First-principles data

compound, space group, system, functional, remark, result
Ni₂PtZr₂, P4/mbm, -, r2SCAN, -, lattice parameter along the a axis 6.930 angstrom; unit-cell edge length c 3.275 angstrom
Al₂CdO₆Sn, R3, "sodium substituting for cadmium (Na_{Cd}), substituted fraction x = 1/7", r2SCAN, "doubtful: the moment doesn't fit the electron count, so bands are partly filled on this k-mesh", total magnetization of the cell 0.503 μB; highest spin magnetic moment among all atomic sites 0.023 μB
Bi₂Ge₂S₅, P3̄m1, "free-standing 2D crystal, 1-layer", LDA, doubtful: it includes the strain energy of another functional's geometry, ΔEf -0.4 eV/atom
LuScPd2, Immm, -, HSE06, -, V/N 19 Å³ per atom
Hf₃In₃Zr, P6₃/m, -, PBEsol, -, frequency of the lowest Γ-point optical mode (negative values denote imaginary frequencies) 69.49 cm⁻¹
AgIrScZr, F4̄3m, -, r2SCAN+SOC, -, V/N 18 Å³ per atom
AuCrSe₄, P2/m, "niobium substituting for chromium (Nb_{Cr}), substituted fraction x = 1/4", SevenNet-l3i5 (machine-learned potential), -, substitution energy -0.5 eV
B₂O₆PtSr, R3̄, "gallium substituting for boron (Ga_{B}), substituted fraction x = 1/8", optB86b-vdW, doubtful: it includes the strain energy of another functional's geometry, substitution energy 2.5 eV
Y-124 (Ba₂Cu₄O₈Y), -, "cobalt substituting for copper (Co_{Cu}) (site 1 of 2), with 25% cobalt", rev-vdW-DF2, -, density of states N(E) averaged over approximately EF ± 0.4 eV 0.337 states/eV per atom; DOS spin polarization near EF -36.01 %
Ba₂Sr₂Zn, -, "(001)-cut slab, around 13 Å in thickness, indices relative to the ordered structure's axes, outermost Sr exchanged for Eu", PBEsol, -, average distance from each atom to its closest neighbor 3.701 angstrom; geometric thickness (center to center of the outermost atoms) 9.666 angstrom; dNN between a substituted site and the rest of the film 4.156 angstrom
MoNi₂Pt, Pnma, "aluminum substituting for platinum (Al_{Pt}), substituted fraction x = 1/8", N12, -, density of states N(E) averaged over approximately EF ± 0.4 eV 0.827 states/eV per atom
AgAu₄Cu₃Sn₄, C2/m, "(010) facet, 19.6 Å thick film", PBEsol, -, WF 4.6 eV
Au₃Pd₄, Immm, "(001) facet, 9.9 Å thick film", HSE06, -, theoretical E_gap 0.0 eV
Nb₆PdW, I4/mmm, "(100) facet, 9.2 Å thick film", PBEsol, -, surface energy per unit area 2.5 J/m^2
CaSn4O9, C2, -, MACE-MPA-0 (machine-learned potential), -, Debye characteristic temperature from elastic data 290.0 K
S₃Sr, Aea2, "(010) facet, 16.1 Å thick film", HISS, -, theoretical lowest direct bandgap 2.741 eV